With MACE-MPA-0 (machine-learned potential), we obtain for C₆Si₅Ta (space group P3m1, no. 156) an elastic stiffness constant C44 of 90.89 GPa.

With PBEsol, we obtain for MnCoPtNi (space group Imma) (-1% biaxial strain in the (001) plane) a d_max from Pt to its first coordination shell of 2.582 Å and a lattice strain Δd/d0 of the (001) planes of 0.557 %.

With PBEsol, we obtain for Ge₂O₆Sn (space group C2, no. 5) (+1% biaxial strain in the (010) plane) (remark: doubtful) an orientationally averaged effective hole mass (harmonic average) of 6.148 mₑ.

Calculations on O₉Pb₃Ti₂Zr (space group Cmmm, no. 65) (at 6 GPa) with PBE yield a theoretical band-gap energy of 2.05 eV.